formula  space group  case  functional  remark  result
BaInAl  I4/mmm  -  PET-OMAD-S (machine-learned potential)  -  average volume per atom 30.6 Å^3/atom
RaSnF₆  R-3  at 12 GPa  r2SCAN meta-GGA  without LO-TO splitting  highest-frequency Γ mode without LO–TO splitting 605 1/cm
Be₂STe  I-42d  -  DFT (PBEsol)  -  θD from elastic constants 446.0 K
Zn₂SnTeSe₃  Cm  -  DFT (PBEsol)  -  transverse wave speed cT in a polycrystalline solid 1.967 km s⁻¹; θD from elastic constants 219.2 K